low-density amorphous InGaZnO4 (4.75 g/cm³), Ga atom (neighbours O at 1.82, 1.83 and 1.85 Å; H at 1.62 Å; nearest metal Zn at 3.16 Å; 1.62 Å from the defect) at an O vacancy holding one H (charge -1; as H on metal; the missing O was bonded to 2 In and 1 Ga; nearest metals Ga at 1.7 Å, In at 1.9 Å, Ga at 3.3 Å, Zn at 3.6 Å and In at 3.7 Å) | LAK ΔSCF on r²SCAN geometries (remark: not checked against measurements; a learned potential made the glass; it may ionize in a larger cell; metals trap two of the electrons, and in HSE06 such forms are almost never as stable as charge +1; without the cell's charged background, about 0.2 eV higher per unit of positive charge) | core-level Ga 2p binding-energy shift (relative to its element's mean in the defect-free film) -0.35 eV